Calculated properties

- GaAl3P4 (P-43m), B-on-P substitution (B_P), ordered alloy, under the most favorable growth conditions for the defect, Δμ_B = -0.2 eV and Δμ_P = -1.05 eV relative to the elemental phases: r²SCAN with HSE06 band edges (remark: the defect may not keep this charge in a larger cell; not checked against measurements) formation energy (charge +3, Fermi level at VBM) 3.75 eV, formation energy (charge +2, Fermi level at VBM) 3.67 eV
- Ta3N5 (Cmcm), K on Ta's site, on the 8f site with 6 N neighbours at a mean 2.09 Å, with chemical potentials relative to the elements of -0.75 eV for K and -1.68 eV for Ta: r²SCAN with HSE06 band edges (remark: a lower state may be missing; not converged with the cell's size; not checked against measurements) formation energy (charge 0, Fermi level at VBM) 7.62 eV, formation energy (charge -1, Fermi level at VBM) 8.60 eV, formation energy (charge -4, Fermi level at VBM) 13.04 eV
- monoclinic hafnium dioxide, Fe-on-Hf substitution (Fe_Hf), best-case growth conditions for incorporation, μ_Fe = -2.59 eV and μ_Hf = -9.21 eV with the elemental standard states as zero: r²SCAN with HSE06 band edges (remark: a lower state may be missing; not checked against measurements) formation energy (charge +4, Fermi level at VBM) 1.41 eV
- Al7BN8 (Cm), Mn at an interstitial site (Mn_i), atomically ordered alloy, growth limit most favourable to defect formation, manganese chemical potential of -0.09 eV measured from the element: r²SCAN with HSE06 band edges (remark: a lower state may be missing; the host itself is unstable; the chemical potentials are unsure; not checked against measurements) formation energy (charge +2, Fermi level at VBM) -1.84 eV, formation energy (charge +1, Fermi level at VBM) -0.07 eV, formation energy (charge 0, Fermi level at VBM) 3.49 eV, formation energy (charge -1, Fermi level at VBM) 6.83 eV, formation energy (charge -2, Fermi level at VBM) 12.04 eV, formation energy (charge -3, Fermi level at VBM) 17.49 eV
- α-arsenic(III) selenide, Ir-on-As substitution (Ir_As), Wyckoff site 4e with 3 Se neighbors at an average distance of 2.43 Å, under the growth conditions most favorable to the defect, Δμ_Ir = -1.54 eV and Δμ_As = -0.34 eV relative to the elemental phases: r²SCAN+rVV10 with HSE06 band edges (remark: a lower state may be missing; the defect may not keep this charge in a larger cell; not checked against measurements) formation energy (charge +3, Fermi level at VBM) 2.67 eV
- zinc-blende ZnS (F-43m), interstitial Cl, in the growth that favours it most, with chemical potentials relative to the elements of -1.2 eV for Cl: r²SCAN with HSE06 band edges (remark: a lower state may be missing; not checked against measurements) formation energy (charge +1, Fermi level at VBM) 2.09 eV, formation energy (charge 0, Fermi level at VBM) 3.99 eV, formation energy (charge -1, Fermi level at VBM) 5.68 eV, defect formation enthalpy with the Fermi energy at midgap 3.77 eV
- zinc-blende ZnSe, Bi-on-Zn substitution (Bi_Zn), best-case growth conditions for incorporation, μ_Bi = 0 eV and μ_Zn = -0.99 eV with the elemental standard states as zero: r²SCAN with HSE06 band edges (remark: not converged with the cell's size; not checked against measurements) formation energy (charge +2, Fermi level at VBM) 0.16 eV, formation energy (charge +1, Fermi level at VBM) 0.12 eV, formation energy (charge -1, Fermi level at VBM) 4.76 eV, formation energy (charge -2, Fermi level at VBM) 7.72 eV, defect formation enthalpy with the Fermi energy at midgap 1.33 eV
- zinc-blende boron monoarsenide, Sr-on-B substitution (Sr_B), best-case growth conditions for incorporation, μ_Sr = -2.88 eV and μ_B = -0.24 eV with the elemental standard states as zero: r²SCAN with HSE06 band edges (remark: not converged with the cell's size; not checked against measurements) formation energy (charge +1, Fermi level at VBM) 8.14 eV, formation energy (charge 0, Fermi level at VBM) 8.53 eV, formation energy (charge -1, Fermi level at VBM) 9.53 eV, defect formation enthalpy with the Fermi energy at midgap 8.53 eV